DFT results

When Ba2Tl2O5 (Ima2) (+1.2% biaxial strain in the (001) plane) is calculated with PET-MAD-S 1.6 (machine-learned potential), the energy relative to the unstrained cell is 2.209 meV/atom and the mean in-plane stress, positive in tension is 1.597 GPa.